crystal  symmetry  functional  heat of formation per weight by the RPA [kJ/g]
Sc3S4  Cmmm  derived from the RPA on formation and cohesion (on r2SCAN's orbitals)  5.553